First-principles data

Compound	Space group	Case	Theory	Remark	Lowest principal value of the elastic dipole tensor for q = +1, EF = E_VBM (positive = expansive) [eV]	Intermediate principal value of the elastic dipole tensor (positive = expansive) for charge state +1, Fermi level at the VBM [eV]	Largest principal elastic dipole component, q = +1, Fermi level referenced to and set at the VBM (positive sign for lattice dilation) [eV]
monoclinic HfO2	P21/c	vacancy of O next to a vacancy of O, in its lowest form at each charge	HSE06	the supercell may bias an open shell's anisotropy; not checked against measurements	-5.2	-4.0	-0.2